Simulation summary

Crystal	Space group	System	Method	Remark	Formation energy [eV per atom]	measured
CoNiAg4	P4/mmm, #123	-	MACE-MPA-0 (machine-learned potential)	-	0.27	-
TiNiP	P6_3/mmc, #194	-	r2SCAN	-	-1.00	-
AuCNS	Pnnm	-	HSE06	-	0.41	-
VZr2S3Se3	P3m1, #156	-	r²SCAN+rVV10	-	-1.43	-
ScZr2ZnCu2Al3	Amm2, #38	-	r2SCAN	-	-0.44	-
TaNbSSe3	P3m1, #156	-	HSE06+D3(BJ)	-	-1.02	-
LaVO4	I4_1/a, #88	initial symmetry C2/c	vdW-DF2	-	-3.43	-
Cs2SbOCl5	I4mm, #107	-	TM	-	-1.52	-
MgHg3ZnTe5	R3m, #160	-	PBEsol	-	-0.32	-
ScTiW	Imma, #74	-	SCAN	doubtful: it includes the strain energy of another functional's geometry	0.12	-
Zr3Te4	R-3m, #166	-	PET-OMat-S (machine-learned potential)	doubtful: it includes the strain energy of another functional's geometry	-0.69	-
ZrCuIn2	P4/mmm, #123	-	PBEsol	-	-0.25	-
Cd2SnSiBi4	I-42m	-	MACE-MPA-0 (machine-learned potential)	-	0.17	-
WZ GaAs	-	-	PBEsol	-	-0.31	GaAs (F-43m): formation enthalpy -17 kcal/mol (298 K)
CaMgGa3	I-4m2, #119	-	PET-OMat-S (machine-learned potential)	-	-0.37	-
YCuIn	P6_3/mmc, #194	-	HSE06	-	-0.46	-